First-principles data

crystal & system & method & remark & result \\
\hline
heavily doped InAs (F-43m) with 1.56% substitution of In by Be ([Be] = 2.8×10²⁰ cm⁻³) & periodically arranged neutral impurities, cell dimensions from r2SCAN+rVV10 for the undoped crystal, no spin-orbit interaction & LAK on r2SCAN geometries & not checked against measurements & Fermi energy below the valence band edge for jellium doping of the pure host to the same hole density 0.111 eV \\
SiGe (F-43m) with In on 6.25% of the Si sites (1.5×10²¹ cm⁻³) & ordered alloy, periodic array of neutral dopants, at the undoped r2SCAN lattice, no spin-orbit coupling & LAK on r2SCAN geometries & not checked against measurements & ε$_v$ − ε$_F$ 0.381 eV; depth of the Fermi level below the CBM 1.294 eV \\